Calculated properties

| compound | symmetry | case | functional | electronic density of states near the Fermi level (within about 0.4 eV) [states/eV per atom] |
|---|---|---|---|---|
| Hf4BiAsP2 | P-6m2 | Ta substituting for Hf (3-fold site), 1 in 16 | DFT-PBEsol | 0.255 |
| triclinic AuCuSn2 | P-1 | Sn-site As (site 3 of 3), 1-in-12 replacement | optPBE-vdW | 0.377 |